Formula & Symmetry & Theory & Remark & E_mix (ref. SrSiO3 and SrSiS3, both Pm-3m) [meV atom⁻¹] \\
\hline
Sr2Si2S5O & I4/mmm & SevenNet-l3i5 (machine-learned potential) & doubtful: the cell and its end members may not have kept one structure & 33.54 \\